First-principles data

1. the reaction SiBr2Cl2* → SiBrCl2* + Br* on Si-terminated C54-TiSi2(111): harmonic transition-state theory on RPBE//rev-vdW-DF2 (remark: the reactant is unbound in this method, so this means little) log10 k_fwd (s⁻¹) at 200 °C 5.7, log10 k_fwd (s⁻¹) at 300 °C 6.9, log10 k_fwd (s⁻¹) at 400 °C 7.7
2. O_i point defect near the interface of a-Al2O3 on a-InGa3Zn2O8, on the a-Al2O3 side, 2.9 Å from interface 2, bonds to Al: 4 at charge +2, 3 at charge -2: HSE06 (remark: one site in one model; a metastable level; the glass itself may hold the carrier; this method missed its lab check) thermodynamic charge-state transition energy (+1/0) measured from the valence band top of amorphous InGa3Zn2O8 0.48 eV, trap level (+1/0) below EC of a-InGa3Zn2O8 2.38 eV, thermodynamic charge-state transition energy (+1/0) measured from the valence band top of amorphous Al2O3 0.16 eV, trap level (+1/0) below EC of a-Al2O3 5.28 eV, thermodynamic charge-state transition energy (0/-1) measured from the valence band top of amorphous InGa3Zn2O8 2.09 eV, trap level (0/-1) below EC of a-InGa3Zn2O8 0.77 eV
3. amorphous InGaZnO4, O atom (bonded to 2 In and 1 Ga; 3.65 Å from the defect) at interstitial H (charge +1; as a hydroxyl; nearest metals Zn at 2.2 Å, Ga at 2.3 Å, In at 2.4 Å, In at 2.6 Å and Zn at 2.7 Å): LAK on r2SCAN geometries (remark: such values missed their lab check; a learned potential made the glass; the sign means little, as η is near 1) ¹⁷O NMR quadrupolar coupling parameter C_Q -4.12 MHz
4. the gas-phase ion-pair formation e⁻ + InCl2(OPh) → InCl(OPh)⁺ (rearranged) + Cl⁻ + e⁻: r2SCAN-D4//ωB97X-D3(BJ) (remark: not checked against measurements) minimum energy thermochemically required for the reaction at 0 K 7.54 eV
5. tetragonal germanium(IV) oxide, silicon interstitial: HSE06 (remark: a lower state may be missing; the host's gap may be too narrow; this method missed its lab check) (+2/+4) level relative to the valence band maximum 2.85 eV, (+2/+4) level's depth below the conduction band minimum 0.96 eV
6. an isolated pair of neutral Li and Bi atoms, lowest electronic state found, relative to the separate atoms: scalar-relativistic r2SCAN (remark: not checked against measurements) potential energy of interaction with the atoms 0.4 Å apart 813.4 eV, potential energy of interaction with the atoms 0.45 Å apart 591.9 eV, potential energy of interaction with the atoms 0.5 Å apart 442.2 eV, potential energy of interaction with the atoms 0.6 Å apart 262.8 eV
7. 4H-SiC (space group P63mc), O on C's site next to O on C's site, 4H polytype, charge 0, on the C site with 4 Si at 1.88 to 1.90 Å: r²SCAN (remark: such values missed their lab check) initial-state chemical shift of the carbon 1s binding energy for one atom 4.2 Å from the centre of the defect, referenced to the perfect lattice 0.18 eV, initial-state chemical shift of the carbon 1s binding energy for one atom 4.7 Å from the centre of the defect, referenced to the perfect lattice 0.07 eV
8. gaseous Mg(NCO)2⁺, doublet, cation of: bis(isocyanato)magnesium: ωB97X-D3(BJ) Hirshfeld atomic charge of Mg 1.02 e, least positive Hirshfeld charge on one isocyanato ligand -0.36 e, most positive Hirshfeld charge on one isocyanato ligand 0.34 e, Hirshfeld ρs(Mg) 0.02, lowest Hirshfeld spin population on one isocyanato ligand 0.01, highest Hirshfeld spin population on one isocyanato ligand 0.97
9. (110) face of silicon capped with chlorine atoms, reaction PH3(g) + Cl* → PH2* + HCl(g) (exchange with a surface group; the two bonds swap partners) at a surface Si atom, surface supercell of 1.25 nm²: r2SCAN+rVV10 (remark: not checked against measurements; includes the strain of a crowded layer) energy barrier measured from the adsorbed state 3.30 eV, ETS relative to separated reactants 3.14 eV, reverse activation energy from the adsorbed products 2.82 eV, overall kinetic barrier for reaction and desorption (largest cumulative climb between any state and a later one) 3.30 eV
10. the reaction Pt(MeCp)(CH3)3* → Pt(MeCp)(CH3)2* + CH3* on Si-terminated PtSi(011) (axes b < a < c) precovered with 3.8 N(CH3)2 per nm², 1.58 nm² cell: harmonic transition-state theory on optB88-vdW//rev-vdW-DF2 (remark: the same calculation in rev-vdW-DF2 missed its lab check on clean surfaces' barriers; may be too fast, as any rise to the separated fragments isn't counted) log10 k_fwd (s⁻¹) at 200 °C 6.3, log10 k_fwd (s⁻¹) at 300 °C 7.4, log10 k_fwd (s⁻¹) at 400 °C 8.1, log₁₀ of the reaction probability per gas-surface collision at 300 °C, without blocking by the layer -5.0
11. amorphous indium-gallium oxide (1:2 In:Ga), O atom (bonded to 3 Ga; 3.08 Å from the defect) at an O vacancy (charge +2; the missing O was bonded to 1 In and 2 Ga; nearest metals Ga at 1.7 Å, Ga at 1.9 Å, In at 2.2 Å, In at 3.2 Å and Ga at 3.5 Å): HSE06 on r2SCAN geometries (remark: such values missed their lab check; a learned potential made the glass) ¹⁷O NMR quadrupolar coupling parameter C_Q 6.36 MHz
12. interstitial H at the coincidence interface of B20 CoSi(001) with two sheets of graphene, 1 solute atom/0.77 nm², supercell matching 4:15 surface cells, rotation θ = 15°, ε(graphene) = 0.8%, -3%: rev-vdW-DF2 (remark: the same calculation in r2SCAN missed its lab check; an idealized interface, with no sites tried inside the graphene; the interface was relaxed in a higher electronic state) Rice-Wang cohesion enhancement per segregant atom on the graphene fracture face (negative values indicate embrittlement) 1.56 eV
13. non-crystalline In–Ga–Zn oxide with [In]:[Ga]:[Zn] = 1:2:1, O atom (neighbours In at 2.06 Å (which has 5 O), In at 2.06 Å (5 O), In at 2.11 Å (5 O)), melt-quench model no. 1, without defects, 1 eV smearing, energy calibration from the experimental ZnO peak position: r2SCAN with half a core hole (remark: such values missed their lab check; a learned potential made the glass) O K-edge absorption onset at a cross section of 0.25 Mb 531.27 eV, intensity-weighted mean energy of the O K-edge absorption (528–548 eV) 538.36 eV, O K-edge XANES peak energy (peak 1 of 4) 532.9 eV, hν at the 2nd of 4 O K-edge absorption maxima 537.0 eV, O K-edge absorption peak energy (3rd of 4 peaks) 539.2 eV, O K-edge XANES peak energy (peak 4 of 4) 541.0 eV
14. Ta4N3 (space group I4/mmm), interstitial Al, an ordered alloy: RPBE on r2SCAN geometries (remark: not checked against measurements) impurity formation energy of Al with μ_Al = E_bulk(Al) 5.65 eV
15. anatase titanium(IV) oxide (space group I4_1/amd), substitutional copper on the titanium site, charge +1, spin 2, about Cs symmetry, nucleus: O with 2 Ti at 1.92 Å and 1 Cu at 1.96 Å, 1.96 Å from the atom with the most spin: r2SCAN on HSE06 geometries (remark: a lower, rearranged state exists; in a test radical the isotropic part was over 25% off the all-electron value) isotropic ¹⁷O hyperfine constant A_iso -15.0 MHz, axial component of the ¹⁷O hyperfine tensor, (A∥ − A_iso)/2 -8.80 MHz
16. gaseous ZnCl(OtBu), name: (tert-butoxo)chlorozinc: ωB97M-V//ωB97X-D3(BJ) Zn 4s character of the excess-electron orbital in the relaxed anion 57 %, Cl 3p character of the excess-electron orbital in the relaxed anion 11 %, O 2p character of the excess-electron orbital in the relaxed anion 6 %, proportion of the added electron's orbital lying outside the occupied shells of the free atoms at the optimized anion geometry 21 %, root-mean-square radius of the excess electron's orbital at the optimized anion geometry 2.0 Å
17. free-standing (100)-cut slab of CaF₂-type CeO2 (Fm-3m) containing 8 cation planes, nothing adsorbed on either face: r2SCAN+rVV10 (remark: not checked against measurements) layer-averaged cation Bader charge (cation layer 1 from the surface, mean of top and bottom) 2.32 e, layer-averaged cation Bader charge (cation layer 2 from the surface, mean of top and bottom) 2.38 e, layer-averaged cation Bader charge (cation layer 3 from the surface, mean of top and bottom) 2.38 e, layer-averaged cation Bader charge (cation layer 4 from the surface, mean of top and bottom) 2.38 e
18. polar orthorhombic (Pca21) Hf0.5Zr0.5O2 with Ga on 6.25% of the cation sites and Ta on 6.25% of the cation sites, zero stress, single Hf14Zr14Ga2Ta2O64 SQS cell, homogeneous polarization switching with polar and spacer layers interchanged: r²SCAN (remark: not checked against measurements) end-point energy difference of the switching path (final minus initial) at fixed dopant arrangement 8.8 meV per formula unit, half of the polarisation reversal 2P_s along the c-axis 46.5 μC cm⁻²
19. Cu in place of one Ni atom 4.0 Å below the ferromagnetic Ni(111) surface: rev-vdW-DF2 z(Cu) − z(top atoms of clean surface) -4.00 Å, Cu displacement from the ideal lattice site 0.01 Å, nearest Cu–Ni separation 2.48 Å, QTAIM charge of Cu 0.04 e, change in the slab's magnetic moment -1.0 μB, largest host-lattice atomic displacement u_max 0.03 Å
20. α-cristobalite SiO2(101) (4.9 single silanols/nm²), ordered monolayer of the silanetriol C2H8O3Si (O-H* + R-Si(OH)3 → O-Si(OH)2R* + H2O, R = ethyl), grafting density 4.9 molecules/nm², 2 per simulation cell: r2SCAN+rVV10 on rev-vdW-DF2 geometries (remark: this kind of calculation missed its lab check; such changes were mostly too negative; the silanes aren't cross-linked) coating-induced vacuum level shift without band bending -0.15 eV
21. gas-phase reaction HfCl2(NMe2)2 → HfCl(NMe2)2 + Cl: r2SCAN-D4//PBE0-D3(BJ) (remark: not checked against measurements) BDE at 298 K 526.1 kJ mol⁻¹
22. wurtzite GaN with Mg on 16.7% of the cation sites and Ta on 8.33% of the cation sites, stress-free, one quasi-random Ga36Mg8Ta4N48 cell, single domain: PBEsol (remark: not checked against measurements) elastic tensor component C11 290 GPa, elastic tensor component C12 121 GPa, elastic tensor component C13 98 GPa, elastic tensor component C33 293 GPa, elastic tensor component C44 77 GPa
23. a Si dangling bond (backed by three N) near the interface of Si3N4 on the polar faces of Al0.25Ga0.75N, 5.1 Å into the amorphous Si3N4 from interface 2, the N face, (000-1), of Al0.25Ga0.75N against Si3N4, total charge +1, reaction: Si-H + H on an anion → bare Si + H2: r²SCAN (remark: one path at one site in one model; the H2 is bound to the site; the reactants have a lower arrangement; not checked against measurements) energy barrier from the initial state to the transition state 1.81 eV, ΔE = E_final − E_initial 1.22 eV
24. the reaction C2H5* + O* → C2H4* + OH* on Ru(10-11): harmonic transition-state theory on optB88-vdW//rev-vdW-DF2 (remark: the same calculation in rev-vdW-DF2 missed its lab check on barriers; a lower path, on which other bonds change too, may exist) log10 of the forward rate constant in s⁻¹ at 200 °C, per site at unit coverages 0.8, log10 of the forward rate constant in s⁻¹ at 300 °C, per site at unit coverages 2.8, log10 of the forward rate constant in s⁻¹ at 400 °C, per site at unit coverages 4.3, log10 of the site-normalized backward rate constant in s⁻¹ at unit coverages, 300 °C 4.1
25. amorphous gallium-zinc oxide (1:1 Ga:Zn), O atom (bonded to 1 Ga and 3 Zn; 2.74 Å from the defect) at an O vacancy (charge +2; the missing O was bonded to 2 Ga and 2 Zn; nearest metals Ga at 1.8 Å, Ga at 2.4 Å, Zn at 2.5 Å, Zn at 2.8 Å and Zn at 2.8 Å): LAK on r2SCAN geometries (remark: such values missed their lab check; a learned potential made the glass; includes a lasting rearrangement of the glass) ¹⁷O NMR quadrupolar coupling parameter C_Q 2.40 MHz
26. isolated neutral Si–Rh atom pair, lowest-energy electronic solution found: scalar-relativistic r2SCAN energy of the next electron configuration found above the lowest at 1.8 Å separation 0.95 eV, energy of the next electron configuration found above the lowest at 2 Å separation 0.55 eV
27. Pt_3 on TiN(111) with the next N plane completely substituted by NH groups, minimum-energy configuration found, non-reacted with the surface: RPBE (remark: the same calculation in r2SCAN+rVV10 missed its lab check; rests on an intact structure that is metastable against reacting with the surface; an idealized termination) binding energy per atom relative to isolated adatoms (positive = bound) 1.32 eV, E_detach (one atom to an isolated adatom) 2.29 eV, per-atom energy with the bulk metal as zero 2.07 eV, E_bind per atom, free-atom reference (positive = stable) 2.76 eV
28. elementary step WCl5* + B* → WCl4* + BCl* on W(110): r2SCAN+rVV10//rev-vdW-DF2 (remark: this method puts whole depositions too far uphill) ΔEr (each adsorbed species calculated separately) -0.20 eV
29. polar orthorhombic (Pca21) ZrO2 with Si on 6.25% of the cation sites and Ce on 6.25% of the cation sites, unstressed, disorder represented by a single Zr28Si2Ce2O64 quasirandom cell: r2SCAN+rVV10 Z*(Si), mean 4.23 e, Z*(Zr), mean 5.38 e, Z*(Ce), mean 5.56 e, Z*(O), mean -2.66 e
30. moly disilicide (space group I4/mmm), (101) surface, outer planes as cut: Mo/Si/Si/Mo at depths of 0.0/1.0/2.0/3.0 Å, axes: 3.2 × 3.2 × 7.9 Å: rev-vdW-DF2 (remark: not checked against measurements) electron work function 3.90 eV [observed: MoSi2 (I4/mmm): work function 4.5 eV (approximate mid-value of reported values)]
31. gas-phase dissociative electron attachment e⁻ + (SiMe2OMe)2O → CH3OSi(CH3)OSi(CH3)2OCH3 + CH3⁻, parent molecule: 1,3-dimethoxytetramethyldisiloxane: PBE0-D3(BJ)//ωB97X-D3(BJ) (remark: not checked against measurements) minimum energy thermochemically required for the reaction at 0 K 3.98 eV
32. antipolar orthorhombic (Pbca) ZrO2 doped with 12.5 cat.% Sn, unstressed, disorder represented by a single Zr28Sn4O64 quasirandom cell: r2SCAN+rVV10 (remark: not checked against measurements) energy relative to the polar o-phase (Pca2_1) -10.4 meV per formula unit